{"formula": "otherwise H-covered Si(110)", "case": "band of the bend of SiH bonded to Ge and two Si (mixed with the bend of SiH bonded to three Si; 2 modes per cell) at the reacting site after the step SiH2Cl2(g) → SiHCl2* + H* (at two bonded surface atoms (bare Ge and bare Ge)), 1.3 nm² cell", "xc": "r2SCAN+rVV10", "remark": "the product may have lower forms", "share of the named motion in the band [%]": 65}
{"formula": "amorphous SiO2 with 4.1 OH per nm²", "case": "band of the rock of CH3 bonded to C (mixed with the C-C stretch of CH3 bonded to C; the higher in wavenumber of 2 such; 2 modes per cell) at the reacting site after the step O-H* + O-Hf(NEtMe)3* → (O)2Hf(NEtMe)2* + HNEtMe (earlier: Hf(NEtMe)4 binds at O-H and loses NEtMe as HNEtMe), 1.5 nm² cell", "xc": "r2SCAN+rVV10", "remark": "one small patch, and a learned potential made the glass; the product may have lower forms", "share of the named motion in the band [%]": 33}
{"formula": "hydroxylated α-Al2O3(0001), with 15.3 bridging OH per nm²", "case": "band of the Al-O stretch of OH bonded to two Al (mixed with the bend of OH bonded to two Al; 2 modes per cell) at the reacting site after the step O-H* + O-MoF5* → (O)2MoF4* + HF (earlier: MoF6 binds at O-H and loses F as HF), 1.4 nm² cell", "xc": "r2SCAN+rVV10", "remark": "the product may have lower forms; less sure, as it couples to atoms that were held", "share of the named motion in the band [%]": 29}
{"formula": "(-111) facet of monoclinic HfO2 hydroxylated to 2.3 terminal and 2.3 bridging OH sites per nm²", "case": "band of the torsion of OH bonded to Hf (mixed with the Hf-O stretch of OH bonded to Hf; one mode per cell) at the reacting site before the step OH* + CF3COOH → O2CCF3* + H2O, 1.3 nm² cell", "xc": "r2SCAN+rVV10", "share of the named motion in the band [%]": 64}
{"formula": "β-Si3N4(0001) with 6.0 NH2/nm² and 6.0 NH/nm²", "case": "band of the bend of NH bonded to two Si (the 4th highest in wavenumber of 4 such; one mode per cell) at the reacting site after the step N-HfCl3* + NH3 → N-HfCl2(NH2)* + HCl (earlier: HfCl4 binds at N-H and loses Cl as HCl), 1.5 nm² cell", "xc": "r2SCAN+rVV10", "remark": "the product may have lower forms; less sure, as it couples to atoms that were held", "share of the named motion in the band [%]": 57}
{"formula": "AlN(10-10), with one NH2 on each top Al and one H on each top N", "case": "band of the antisymmetric Al-N stretch of NH bonded to three Al (mixed with the skeletal bend at NH bonded to three Al; one mode per cell) at the reacting site after the step N-H* + HfCl4 → N-HfCl3* + HCl, 0.9 nm² cell", "xc": "r2SCAN+rVV10", "remark": "noisy force constants; the product may have lower forms; less sure, as it couples to atoms that were held", "share of the named motion in the band [%]": 53}